* Ru(10-10) with 1.1 Cl per nm² on its terrace, etch step *RuCl3 + *Cl → RuCl4(g) (the Ru is an adatom, and takes Cl from the terrace), 0.92 nm² cell: r2SCAN+rVV10 (remark: not checked against measurements; a structure isn't fully relaxed; its electronic state is in doubt; r2SCAN+rVV10's magnetism here may be an artefact; the open-shell product is less sure) energy of the desorbed gaseous product relative to its adsorbed state 7.94 eV
* Si0.5Ge0.5(100)(2×1) with one Cl per dimer atom, etch step (*Si)SiCl3 + Cl(g) → *Si• + SiCl4(g) (Cl• breaking the last Si-Si back bond; once the site has reacted with 2 Cl2), at a site where one Si atom starts bonded to Cl at 2.05, Cl at 2.06, Cl at 2.06, Si at 2.46 Å, 1.22 nm² cell: r2SCAN+rVV10 (remark: not checked against measurements; includes the strain of a crowded layer; one random arrangement of the alloy) energy of the desorbed gaseous product relative to its adsorbed state 0.32 eV
* Ti(0001) at a terrace loading of 3.4 Br/nm², etch step *TiBr3 + *Br → TiBr4(g) (the Ti is an adatom, and takes Br from the terrace), 1.19 nm² cell: rev-vdW-DF2//r2SCAN+rVV10 (remark: not checked against measurements; its electronic state is in doubt; r2SCAN+rVV10's magnetism here may be an artefact) energy of the desorbed gaseous product relative to its adsorbed state 5.73 eV
* (2×1) Si(100) with one fluorine atom chemisorbed on each atom of the surface dimers, etch step (*Si)2(*SiF)SiF → the surface without it + SiF2(g) (SiF2 leaving, with its neighbour's F; doped with As; As in place of a subsurface Si, two bonds from the site), 1.18 nm² cell: rev-vdW-DF2//r2SCAN+rVV10 (remark: r2SCAN+rVV10 missed its lab check on desorption; for the first to leave a perfect terrace; for very heavy doping, and the dopant's effect is uncertain by about 0.1 eV) energy required to desorb the volatile reaction product 0.46 eV